{"compound": "hexagonal BaAuSb", "space_group": "P6₃/mmc", "method": "HSE06 with spin-orbit coupling", "narrowing of HSE06's band gap by spin-orbit coupling [eV]": 0.00}